Simulation summary

crystal & symmetry & case & functional & rough share of the projected density of states at the Fermi level (on Ti) [%] & rough share of the projected density of states at the Fermi level (on Si) [%] \\
\hline
orthorhombic TiSi2 & Fddd & Si lattice sites left vacant at random, 6.2 defects per 100 lattice sites, i.e. 9% of the Si sublattice & r2SCAN on PBEsol geometries & 83 & 17 \\